## RhIr2 (I4/mmm)
PET-OMat-S (machine-learned potential) results
E<sub>f</sub>: 0.0 eV per atom

## hexagonal close-packed Ru
DFT (r2SCAN) results
c<sub>13</sub>: 191.3 GPa
c<sub>33</sub>: 683.1 GPa
c<sub>44</sub>: 197.0 GPa
polycrystalline Poisson's ratio ν (Hill average): 0.248
aggregate compressional wave velocity V<sub>P</sub>: 7.050 km/s
S-wave velocity of the polycrystalline material: 4.078 km/s
lab value: C13 = 167.4 GPa (hexagonal, single crystal, 293 K, ultrasonic), C33 = 640.5 GPa (hexagonal, single crystal, 293 K, ultrasonic), C44 = 189.2 GPa (hexagonal, single crystal, 293 K, ultrasonic), Poisson's ratio = 0.25 (hcp), longitudinal speed of sound = 6530 m/s (hcp, 293 K), transverse speed of sound = 3740 m/s (hcp)

## Al<sub>4</sub>NP<sub>2</sub>Bi (Pmm2)
WC results
electronic DOS in a window of about ±0.2 eV centered on the Fermi energy: 0.268 states/eV per atom

## ordered Y<sub>3</sub>CdAl<sub>0.5</sub>In<sub>1.5</sub> (I4mm)
PET-MAD-S 1.6 (machine-learned potential) results
c<sub>44</sub>: 44.92 GPa
polycrystalline Poisson's ratio ν (Hill average): 0.316
aggregate compressional wave velocity V<sub>P</sub>: 3.873 km/s
S-wave velocity of the polycrystalline material: 2.009 km/s
Debye characteristic temperature from elastic data: 226.5 K

## Ti<sub>3</sub>Ag (Pm-3n), (001) in-plane biaxial strain of -3%, no out-of-plane cell relaxation
PET-OMat-S (machine-learned potential) results
lowest ω<sub>opt</sub>(Γ) (< 0 if imaginary): 119.3 cm-1

## Cu<sub>3</sub>P (P6<sub>3</sub>/mmc)
DFT (PBEsol) results
lowest ω<sub>opt</sub>(Γ) (< 0 if imaginary): -37.40 cm-1

## BaLaCu<sub>2</sub>Ge<sub>2</sub> (P4mm)
PET-OMAD-S (machine-learned potential) results
K<sub>0</sub>: 40 GPa

## CuGaSn (F-43m)
rev-vdW-DF2 results
electronic DOS in a window of about ±0.2 eV centered on the Fermi energy: 0.375 states/eV per atom
Fermi-surface average of v<sub>F</sub>: 11.82 10⁵ m/s

## W<sub>2</sub>TiMoSe<sub>8</sub> (Pmm2)
GFN1-xTB (tight binding) results
remark: doubtful: it relaxed to a cell whose proportions differ from the given one's by over 8%
volume per atom: 19 A^3/atom

## LuHBr<sub>2</sub> (P6<sub>3</sub>/mmc)
rVV10 results
calculated min. direct gap: 3.495 eV

## Pt<sub>2</sub>AuZn<sub>3</sub> (P4/mmm)
PET-OMAD-S (machine-learned potential) results
polycrystalline shear modulus in the Voigt-Reuss-Hill approximation: 51.62 GPa
E<sub>VRH</sub>: 140.2 GPa
c<sub>11</sub>: 244.2 GPa
c<sub>12</sub>: 119.3 GPa
c<sub>13</sub>: 141.6 GPa
c<sub>33</sub>: 193.6 GPa

## InB<sub>3</sub>P<sub>2</sub>As<sub>2</sub> (P3m1)
rMS-RPBEl results
electronic DOS in a window of about ±0.2 eV centered on the Fermi energy: 0.161 states/eV per atom

## MgTiNi<sub>4</sub> (F-43m)
MACE-MPA-0 (machine-learned potential) results
remark: without LO-TO splitting
ω<sub>max</sub>(Γ): 334 cm-1

## TiIr7 (Fm-3m), +2% biaxial strain in the (001) plane
hybrid DFT (HSE06) results
calculated E<sub>g</sub>: 0.0 eV

## ordered Y<sub>2</sub>In<sub>0.5</sub>Al<sub>0.5</sub> (P-6m2)
DFT (r2SCAN) results
volume per atom: 28 A^3/atom

## ordered Sc<sub>0.25</sub>In<sub>0.5</sub>Ga<sub>0.25</sub>N (C2/m), (010) plane strained biaxially by +1.5%
DFT (PBEsol) results
E<sub>strain</sub>: 6.009 meV/atom
half-trace of the in-plane stress tensor (compression negative): 5.469 GPa